Calculated properties

HSE06 on r2SCAN geometries run on amorphous In-Ga-Zn oxide (In:Ga:Zn = 2:3:1), O atom (bonded to 1 In, 1 Ga and 2 Zn; 2.98 Å from the defect) at an O vacancy holding two H (charge 0; as two H on metals; the missing O was bonded to 1 In, 2 Ga and 1 Zn; nearest metals Ga at 2.0 Å, Ga at 2.2 Å, In at 2.3 Å, Zn at 2.8 Å and Ga at 3.4 Å) (remark: such values missed their lab check; a learned potential made the glass) finished: ¹⁷O quadrupole coupling C_Q (eQV_zz/h) = -1.24 MHz
HSE06 (relaxed in HSE06) run on interstitial oxygen in amorphous indium gallium oxide (In:Ga = 1:5), at a site where it sits at charge 0 as a peroxide ion, one O bonded to Ga at 1.97 and 2.01 Å, the other O to Ga at 1.95 Å and In at 2.23 Å, EF at the CBM, referenced to ½O2 (remark: a learned potential made the glass; not checked against measurements, and a related check on crystals missed; one site in one model) finished: formation energy of the defect in the -1 charge state = 0.30 eV, formation energy of the defect in the -2 charge state = -1.50 eV
harmonic transition-state theory on r2SCAN+rVV10//rev-vdW-DF2 run on step Si2H6* + Br* -> SiH3SiH2* + HBr* on Si-terminated tetragonal WSi2(112) at 6.4 Br per nm² precoverage, simulation cell of 1.24 nm² in the surface plane (remark: the same calculation in rev-vdW-DF2 missed its lab check on clean surfaces' barriers; the surface itself rearranges; the layer rearranges into a higher form than its reference, and a lower one may exist; the layer has a lower arrangement that the search missed) finished: log10 of the forward rate constant in s⁻¹ at 200 °C, per site at unit coverages = -10.1, log10 of the forward rate constant in s⁻¹ at 300 °C, per site at unit coverages = -6.2, log10 of the forward rate constant in s⁻¹ at 400 °C, per site at unit coverages = -3.4
DFT (r2SCAN) run on non-crystalline Ga-Zn oxide of metal composition Ga:Zn = 2:1, O atom (bonded to 2 Ga and 1 Zn; 3.51 Å from the defect) at an O vacancy (charge 0; the missing O was bonded to 3 Ga; nearest metals Ga at 1.6 Å, Ga at 1.7 Å, Zn at 3.4 Å, Zn at 3.4 Å and Ga at 3.5 Å) (remark: such values missed their lab check; a learned potential made the glass; includes a lasting rearrangement of the glass) finished: ¹⁷O quadrupole coupling C_Q (eQV_zz/h) = 5.68 MHz, electric field gradient asymmetry parameter = 0.67
r2SCAN-D4//ωB97X-D3(BJ) run on gas-phase formation of Al(OH)2Cl and CH4 from Al(CH3)(OH)Cl and H2O by protonolysis finished: ΔH_rxn at 298 K = -128.7 kJ mol⁻¹
PBEsol at r2SCAN's lattice run on 3C-SiC [F-43m], interstitial C, 3C polytype, charge +1, D2 but nearly D2d symmetry finished: d(C–C) at the defect = 1.321 Å
DFT (r2SCAN) run on Hf-substituted R3m InGaZnO4 (In-site fraction 4%, dopant density 4.9×10²⁰ cm⁻³), Ga–Zn layer-segregated crystal, periodically repeated neutral dopant, fixed undoped r2SCAN cell, 3m-symmetric site, no spin–orbit coupling (remark: the same calculation in HSE06 missed its lab check; another form is close in energy, and other methods may prefer it) finished: Fermi level position with respect to the valence band edge (EF − Ev) = 2.540 eV, increase in the optical absorption threshold energy = 0.798 eV, electron conductivity effective mass = 0.359 m0, plasma energy Ep without background dielectric screening = 1.37 eV
LAK on r2SCAN geometries run on amorphous In-Ga oxide (In:Ga = 3:1), O atom (bonded to 2 In and 1 Ga; 3.26 Å from the defect) (the higher in coupling of 2 such) at two interstitial H from a split H2 (charge 0; as one H on metal and a hydroxyl; the metals nearest to either H are In at 1.9 Å, In at 2.4 Å, Ga at 2.4 Å, In at 2.5 Å and In at 2.9 Å) (remark: such values missed their lab check; a learned potential made the glass) finished: ¹⁷O quadrupole coupling C_Q (eQV_zz/h) = 5.10 MHz
rev-vdW-DF2 run on HCOOH* → COOH* + H* on Ru(0001) precovered with 5.9 CO/nm², simulation cell of 1.02 nm² in the surface plane (remark: the barrier may be too high, as the path starts above the reactants' lowest state) finished: TS C···H distance (bond cleavage) = 1.40 Å, absolute value of the transition-state imaginary frequency, frozen slab = 450 cm^-1, net charge on the adsorbate at the saddle point (Bader partitioning) = -0.45 e, zero-point energy correction to the forward activation energy = -0.16 eV
LAK on r2SCAN geometries run on amorphous In-Ga-Zn oxide (In:Ga:Zn = 1:3:6), Zn atom (bonded to 3 O; to 4 O without the defect; 1.72 Å from the defect) at an O vacancy with one H 2.9 Å away (charge -1; as H on metal; the missing O was bonded to 1 Ga and 3 Zn; the metals nearest to the vacant site are Zn at 1.7 Å, Ga at 1.7 Å, Zn at 1.7 Å, Zn at 2.6 Å and Zn at 2.9 Å) (remark: such values missed their lab check; a learned potential made the glass; metals trap two of the electrons, and in HSE06 such forms are almost never as stable as charge +1) finished: QCC C_Q for Zn-67 = 14.5 MHz
RPBE on r2SCAN geometries run on gold dialuminide [Fm-3m], vacancy-mediated Zr diffusion, substitutional on the Al site, paired with V_Al (remark: not checked against measurements) finished: solute–vacancy binding energy (positive = attractive) = 0.26 eV
CCSD(T)//ωB97X-D3(BJ) run on gaseous PdCpF, name: (cyclopentadienyl)fluoropalladium (remark: not checked against measurements; a ground state's spin is unsure; spin-contaminated) finished: vertical ionisation energy (VIE) = 8.18 eV
DFT-PBEsol run on Pt/Cu(110) (single adatom, 1.5% biaxial tensile strain) (remark: the same calculation in r2SCAN+rVV10 missed its lab check on metal adatoms) finished: adatom adsorption energy E_ads (gas-phase atom as zero, negative if bound) = -6.038 eV
r2SCAN on HSE06 geometries run on rutile (titanium(IV) oxide), Mo replacing Ti (Mo_Ti), charge +1, spin 1/2, about Cs symmetry, nucleus: O with 2 Ti at 1.95 to 2.01 Å and 1 Mo at 1.98 Å, 1.98 Å from the atom with the most spin, mean of 2 alike (remark: its structure isn't quite that of the measured centre) finished: eQV_zz/h at the ¹⁷O nucleus = -1.58 MHz, atomic spin population (Voronoi partitioning) = 0.039 electrons
DFT-PBEsol run on diffusion of the N self-interstitial along the (10-11) twin boundary in WC-type TaN (remark: not checked against measurements) finished: segregation energy referenced to the identical defect in bulk TaN (negative values favor segregation) = -3.95 eV
hybrid DFT (HSE06) run on ordered Hf0.5Zr0.5O2 [P-1], Rh replacing Zr (Rh_Zr), atomically ordered alloy (remark: this charge state isn't settled) finished: nearest-neighbour Rh–O distance, charge state -1 = 1.97 Å, displacement of Rh from the lattice site in charge state -1 = 0.29 Å, nearest-neighbour Rh–O distance, charge state -2 = 2.00 Å, displacement of Rh from the lattice site in charge state -2 = 0.33 Å, nearest-neighbour Rh–O distance, charge state -3 = 1.99 Å, displacement of Rh from the lattice site in charge state -3 = 0.91 Å
non-spin-polarized r2SCAN+rVV10//rev-vdW-DF2 run on the reaction CHCCHCC* → CHCCCC* + H* on RuAl(110) (remark: the same calculation in rev-vdW-DF2 missed its lab check; these minima needn't be the lowest) finished: activation barrier of the forward step, referenced to the local minimum just before the saddle point = 1.492 eV, activation energy for the back reaction from the local minimum just after the saddle point = 0.658 eV
ωB97X-D3(BJ) run on metathesis reaction HfI4 + GeH4 → HfHI3 + GeH3I in the gas phase finished: change in entropy from reactants to products at 298 K and 1 bar = 38.0 J/(mol K), ΣZPE(products) − ΣZPE(reactants) = -0.6 kJ mol⁻¹
rev-vdW-DF2 run on diamond(111), with one H on each top C atom, ordered monolayer of the alkene C8H8 (C-H* + R-CH=CH2 → C-CH2CH2R*, R = phenyl), 3.65 molecules per nm², 1 per cell (remark: not checked against measurements) finished: reaction energy per molecule relative to the uncoated surface and gas-phase molecules (negative = favorable) = -0.52 eV, area-normalized reaction energy with respect to the uncoated substrate and the vapor (negative values favorable) = -1.9 eV/nm²
ωB97M-V//r2SCAN+rVV10 run on amorphous HfO2 at zero adsorbate coverage, etch step Br2(g) → Br (on 1 Hf and 1 O) + Br (on 1 Hf) (Br2 breaking its Br-Br bond), lateral cell area of 1.19 nm² (remark: not checked against measurements; one patch of a glass that a learned potential made) finished: ΔE_rxn (separated reactants → product) = -1.19 eV, E(lowest product found) − E(separated reactants) for the same dissociation (product bonding may differ from the equation) = -1.67 eV
r2SCAN+rVV10 run on Si(100)-(2×1):Cl with one Cl on each dimer atom, etch step Cl(g) → Cl (on its neighbour Si), with the surface's Si-Si parted (the first reaction of Cl• near the C-Si back bond of (*Si)2CCl2; once the site has reacted with 1 Cl2; C in place of the reacting Si atom), lateral cell area of 1.18 nm² (remark: this method missed its lab check on barriers; a lower path may exist; a structure isn't fully relaxed; another bond may react more easily; includes the strain of a crowded layer; its electronic state is in doubt; semilocal DFT tends to lower or remove radicals' barriers; the etchant has already bound at the start; the path was followed in a higher electronic state; the saddle may be that of another motion) finished: forward barrier measured from an intermediate = 0.18 eV, overall barrier height, max(Ej − Ei) for state j after state i = 0.18 eV
r2SCAN+rVV10 run on rock salt Al0.67Sc0.33N with Zn on 2.08% of the cation sites and O on 2.08% of the anion sites, stress-free, one quasi-random Al31Sc16ZnN47O cell finished: ECN of Al = 5.8, mean interatomic distance from Al to its bonded neighbors = 2.065 Å, ECN of Sc = 5.9, mean interatomic distance from Sc to its bonded neighbors = 2.162 Å, ECN of Zn = 5.4, mean interatomic distance from Zn to its bonded neighbors = 2.140 Å
ωB97M-V//ωB97X-D3(BJ) run on gas-phase dissociative electron attachment e⁻ + MnCp(C2H4)(CO)2 → Mn(C2H4)(CO)2 + Cp⁻ (remark: not checked against measurements; the double hybrid and the other functionals disagree) finished: thermochemical threshold Eth(0 K) = 1.89 eV
RPBE//r2SCAN+rVV10 run on CuCl(110), reaction Cu(HCOO)* → Cu vacancy + Cu(HCOO)(g) at a top Cu atom (originally bonded to 3 Cl), lateral cell area of 1.60 nm² (remark: not checked against measurements; the whole slab distorted, so it may not be the real surface) finished: etch product desorption energy = 1.34 eV